Computed values

mBEEF predicts that Ba3In4O9 [R3] (remark: doubtful: it includes the strain energy of another functional's geometry) has an enthalpy of formation of -2.22 eV per atom.

MS-PBEl predicts that VMoSi2Ge2 [Cm, no. 8] (remark: doubtful: it includes the strain energy of another functional's geometry) has an enthalpy of formation of -0.29 eV per atom.

r2SCAN+rVV10 gives Ag3Co3SeS5 [Cm, no. 8] an enthalpy of formation of -0.43 eV per atom.

DFT (r2SCAN) predicts that BeAg2PbTe3Se [P1, no. 1] has an enthalpy of formation of -0.24 eV per atom.